Calculated properties

formula	symmetry	system	method	remark	highest-frequency Γ mode without LO–TO splitting [cm-1]
triclinic KB3S5	P1	uniaxially strained by -1.2% along [010]	PBEsol	without LO-TO splitting	964
CsClF6	R-3	-	PBEsol	without LO-TO splitting	588